DFT results

When gaseous [VEt4]2 is calculated with PBE0-D3(BJ) (remark: a ground state's spin is unsure; a species has a lower, rearranged form), the energy of the triplet relative to the singlet is 0.0 kJ mol⁻¹.